## KNiO2 (space group P21/c), double counting: following, kelvin: 600
PBEsol+DMFT at 600 K results
share of the density of states projected onto magnetic ions at the poorer edge of that gap: 0.0 %

## C15 LaOs2, (110) surface
r2SCAN results
WF: 3.3 eV

## monoclinic LiCoVSiO6 (space group C2)
HSE06 results
E_g (HSE06): 3.24 eV

## tetragonal KNaAl2S4 (space group I-4)
r²SCAN+rVV10 results
V/N: 23 Å3/atom

## LaGdNi2 (space group Amm2)
r2SCAN results
V/N: 21 Å3/atom

## rhombohedral MnTcO3 (space group R3c)
HSE06 results
maximum local magnetic moment: 4.13 Bohr magnetons
μ_0M_s: 0.00 T

## orthorhombic Ba2B6O11 (space group Pnn2)
r2SCAN results
V/N: 12 Å3/atom

## MnRh2TiTe2 (space group I-42d)
the learned potential PET-OMATPES, at its own relaxed structure and not DFT's results
MLIP-relaxed volume: 19.47 Å3/atom
MLFF-predicted E_form after MLFF relaxation: -0.712 eV atom⁻¹
MLIP energy above competing phases (MLIP-relaxed structures): -7 meV/atom